At the HSE level, trigonal VReP$_2$ in P$\bar{3}$m1 shows a computed band gap of 0.00 eV. At the HISS level, full-Heusler TiFe$_2$Sn shows a computed band gap of 2.18 eV.